Simulation summary

## (101) facet of nonpolar orthorhombic HfO$_2$ (Pbcn), water chemical potential of -1.5 eV referenced to the isolated H2O molecule at 0 K, most stable termination found
r2SCAN+rVV10 results
remark: not checked against measurements
water coverage: 4.9 H2O per nm²